Calculated properties

| Crystal | Symmetry | Case | Method | Calculated Eg [eV] |
|---|---|---|---|---|
| monoclinic CrAu4 | C2/m | +4.5% (001) biaxial strain | vdW-DF-C09 | 0.00 |